{"compound": "a-HfO₂ (6.7 OH/nm²)", "system": "reaction SiMe2(nOct)(NMe2) → SiMe2(nOct)* + NMe2* (SiMe2(nOct)(NMe2) = (dimethylamino)dimethyl(octyl)silane), 2.39 nm² supercell", "method": "ωB97M-V//r2SCAN+rVV10", "remark": "not checked against measurements; one patch of a glass that a learned potential made; other bonds change too", "reaction energy before product desorption, relative to the separated reactants [eV]": -1.22}
{"compound": "bare TiN(100)", "system": "bis(acetylacetonato)dicarbonylruthenium adsorbed on a full inhibitor layer of bis(dimethylamino)dimethylsilane (bound by SiMe2(NMe2)2 → SiC4H12N* + C2H6N*; 1.1 per nm²), less one molecule per cell,, 1.78 nm² cell, gas at 10 Pa", "method": "transition-state theory on r2SCAN+rVV10", "remark": "not checked against measurements; with estimated vibrations", "log10 θ_mol,eq (fractional, non-reactive) at 250 °C": 0.0}
{"compound": "methylated amorphous SiO2 (a model of SiOCH), with 2.8 Si-CH3 and 1.4 OH per nm², carrying the product of O-H* + Mo(MeCp)(CO)2(NO) → O-Mo(CO)2(NO)* + MeCpH", "system": "reaction Mo(CO)2(NO)* + H2 → Mo(CO)(NO)(H2)* + CO, 1.45 nm² slab cell, gas phase at 10 Pa", "method": "transition-state theory on rev-vdW-DF2//r2SCAN+rVV10", "remark": "not checked against measurements; a lower path may exist; one patch of a glass that a learned potential made; the slab may have a lower form", "activation energy for reaction out of the adsorbed state from the Arrhenius equation at 250 °C [eV]": 1.88, "base-10 logarithm of the unimolecular rate constant from the adsorbed state in s⁻¹ at 250 °C": -5.1, "log10 kr (reverse reaction, kr in s⁻¹) at 250 °C": 5.8, "log10 of the reactive uptake coefficient at 250 °C": -20.4}
{"compound": "bare tungsten(110)", "system": "reaction HfI4 → HfI3* + I* at a full inhibitor layer of aniline (bound by aniline → C6H6N* + ½ H2; 2.7 per nm²), less one molecule per cell,, 1.48 nm² slab cell, gas phase at 10 Pa", "method": "transition-state theory on optB88-vdW//r2SCAN+rVV10", "remark": "not checked against measurements; with estimated vibrations", "activation energy for reaction out of the adsorbed state from the Arrhenius equation at 250 °C [eV]": 0.71, "base-10 logarithm of the unimolecular rate constant from the adsorbed state in s⁻¹ at 250 °C": 6.3, "log10 of the reactive uptake coefficient at 250 °C": 0.0}